{"compound": "WNiRh", "space_group": "Amm2", "system": "1:1 superlattice", "method": "WC", "remark": "doubtful: it includes the strain energy of another functional's geometry", "enthalpy of formation [eV per atom]": -0.2}
{"compound": "Mg2ZrTiO6", "space_group": "R3", "system": "2:2 superlattice", "method": "HSE", "enthalpy of formation [eV per atom]": -3.2}
{"compound": "B19 MoPt", "method": "SevenNet-0 (machine-learned potential)", "enthalpy of formation [eV per atom]": -0.4}
{"compound": "FrCsPtH2", "space_group": "I4mm", "system": "3:3 superlattice", "method": "PET-MAD-S 1.6+D3(BJ) (machine-learned potential)", "enthalpy of formation [eV per atom]": -0.4}
{"compound": "V3Mo3Sn2", "space_group": "R-3", "system": "2:2 superlattice", "method": "r²SCAN", "enthalpy of formation [eV per atom]": -0.1}
{"compound": "Hf2Ti2Fe3Ir", "space_group": "P4mm", "system": "2 + 2 superlattice", "method": "BEEF-vdW", "remark": "doubtful: it includes the strain energy of another functional's geometry", "enthalpy of formation [eV per atom]": -0.4}
{"compound": "NaCl-type gallium telluride", "method": "r2SCAN+D3(BJ)", "enthalpy of formation [eV per atom]": -0.3, "experiment": "GaTe (C2/m): formation enthalpy -78.8 kJ/mol (298 K, calorimetry)"}
{"compound": "Ni2MnFe", "space_group": "Pmma", "system": "2 + 2 superlattice", "method": "GGA-PBEsol", "remark": "not the ground state", "enthalpy of formation [eV per atom]": 0.0}